Formula & Space group & Case & Functional & Remark & Electron effective mass m* [mₑ] \\
\hline
CO2 & Pbcn & - & HSE06+D3 & - & 0.71 \\
C6Cl6 & P21/c & - & HSE06+D3 & doubtful & 2.78 \\
SnGeO$_{3}$ & No. 162 & - & r²SCAN+rVV10 & - & 0.50 \\
C6H8Br2N2Ni & P2/c & - & SOGGA & - & 1.96 \\
Hf2SnSSe5 & P3m1 & +2% biaxial strain in the (0001) plane, other dimensions held & DFT-LDA & - & 0.44 \\
C12H16CdN2Se8 & C2/m & - & PBEsol+D3 & - & 1.30 \\
ScHTeSe & Cmc21 & - & r²SCAN+D3(BJ) & - & 0.57 \\
Al$_{2}$Li$_{2}$SeTe$_{3}$ & No. 5 & - & SG4 & - & 0.36 \\
Zn$_{5}$Se$_{4}$Te & No. 156 & - & GGA-PBEsol & - & 0.09 \\
IrLi$_{2}$CuH$_{6}$ & No. 164 & - & GGA-PBEsol & - & 0.52 \\
C6H10Se6 & C2 & at 6 GPa & rVV10 & - & 1.09 \\
Ba$_{4}$P$_{2}$S & No. 227 & - & GGA-PBEsol & - & 0.46 \\
C5H12O4 & I-4 & - & r²SCAN+D3(BJ) & - & 0.82 \\
Ge5Si2 & R3m & at 6 GPa & r²SCAN & - & 0.26 \\
MoSr$_{3}$O$_{6}$ & No. 14 & +2% biaxial strain in the (100) plane & GGA-PBEsol & - & 0.97 \\
BiNbO4 & Cmc21 & -0.75% biaxial strain in the (001) plane & r²SCAN & - & 0.86 \\